{"formula": "gallium selenide (GaSe)", "case": "2D sheet, strained +2% along both in-plane axes", "xc": "HSE06@PBE", "theoretical energy gap [eV]": 2.5}
{"formula": "LiAgGa2Si2 (lithium silver gallium silicide)", "sg": "P-3m1", "case": "under an applied pressure of 6 GPa", "xc": "DFT (PBEsol)", "theoretical energy gap [eV]": 0.0}